Calculated properties

AgCu (I41/amd, #141) by r²SCAN => density 9.858 g/cm³, mean distance to the nearest neighbour 2.700 Å, lattice constant a 3.819 Å, lattice constant c 7.920 Å, mean distance from the Cu site to its 12 nearest neighbours 2.734 Å [observed: AgCu (amorphous): density = 9.75 g/cm³ (metallic glass)]
V3Zr3C2N4 (P3m1, #156) by r²SCAN => density 6.644 g/cm³, mean distance to the nearest neighbour 2.162 Å, lattice constant a 3.119 Å, lattice constant c 15.03 Å, mean distance from the Zr site to its 6 nearest neighbours 2.259 Å